Formula  Space group  System  Theory  Electron affinity [eV]
S1 Se1 Te2 Zn4(11-20) slab  P3m1, #156  film 10.2 angstroms in thickness  DFT (PBEsol)  3.61